According to r2SCAN+U, NiGaAlO4 (space group Imma) has a volume of 9.7 Å³ per atom.